Computed values

compound & symmetry & case & theory & peak thermoelectric power factor per relaxation time at room temperature [×10¹⁰ W/(m K² s)] & peak thermoelectric power factor per relaxation time at 600 K [×10¹⁰ W/(m K² s)] & peak thermoelectric power factor per relaxation time at 900 K [×10¹⁰ W/(m K² s)] \\
\hline
tetragonal BiOBr & P4/nmm, No. 129 & n-type conduction & r²SCAN+SOC & 4.4 & 14 & 23 \\
Sr2GaNbO6 & I4/m & holes & HSE06+SOC & 29 & 60 & 78 \\